First-principles data

NO(ad) → N(ad) + O(ad) on PtSi(011) (Si termination, b < a < c) by harmonic transition-state theory on rev-vdW-DF2 (remark: this method missed its lab check on barriers; the surface itself rearranges) => log10 k_b (s⁻¹ per site, unit coverages) at 300 °C -4.9